Simulation summary

r2SCAN run on monoclinic NiVGe(100) slab (space group P2₁/m, #11), 10.9 Å thick finished: electron work function = 4.31 eV
r2SCAN run on tetragonal potassium hexabromoosmate (space group I4/m, #87), vanadium at the Os position, substituted fraction x = 1/4 finished: a-axis lattice constant = 7.182 Å, cell parameter along the c axis = 10.86 Å, average distance from the dopant site to its 6 nearest neighbors = 2.548 Å, relative variation of the volume per atom = 0.732 %
LDA run on monoclinic HgZrS₂(100) slab (space group C2/c, #15), 15.5 Å thick finished: theoretical E_g = 0.00 eV
PET-OMat-S (machine-learned potential) run on rhombohedral WMo₄Al₂ (space group R3m, #160) finished: modulus of rigidity (Hill average) = 74.74 GPa, polycrystalline Young's modulus (Hill) = 198.6 GPa, maximum zone-centre vibrational frequency of the computational cell = 316.4 cm⁻¹, E_mix (ref. Al₂W₅ and Al₂Mo₅, both R3̄m) = -16.73 meV/atom, Poisson's ratio (Hill) = 0.328, longitudinal sound velocity v_l (polycrystalline) = 5.573 km s⁻¹
r2SCAN run on tetragonal sodium tetrathiotantalate (space group I4̄2m, #121) finished: a-axis lattice constant = 6.175 Å, cell parameter along the c axis = 11.79 Å
rev-vdW-DF2 run on AgAuPd, (100) slab, ~9 Å thick, indexed on the ordered crystal's axes, outermost Ag replaced by Cd finished: electron work function = 4.87 eV
PBEsol run on tetragonal Ga₂Ag₂Ca(100) slab (space group P4/nmm, #129), 4.3 Å thick finished: average nearest-neighbour interatomic distance = 2.697 Å, slab thickness d between the centres of the outermost atoms = 2.456 Å, minimum nearest-neighbour distance = 2.575 Å
HISS run on cubic Al₂Y₆O(111) slab (space group Fm3̄m, #225), 10.9 Å thick finished: density of states within about 0.2 eV of the Fermi energy = 0.862 states/eV per atom
r2SCAN run on tetragonal Ga₃InZn₄Ca₂ (space group P4̄m2, #115), Mg at the In position, substituted fraction x = 1/4 (remark: doubtful) finished: substitution energy = 0.14 eV
HSE06 run on monoclinic Ag₂Pt(100) slab (space group P2/m, #10), 20.8 Å thick finished: theoretical E_g = 0.00 eV
r²SCAN+SOC run on trigonal InZn₂Sb₂(112̄0) slab (space group P3̄m1, #164), 8.6 Å thick finished: electron work function = 4.74 eV
r²SCAN+rVV10 run on orthorhombic Pt₂Cr (space group Fmmm, #69), neutral B interstitial, chromium-rich, 36 atoms/cell (remark: doubtful: it includes the strain energy of another functional's geometry) finished: energy of formation = 0.60 eV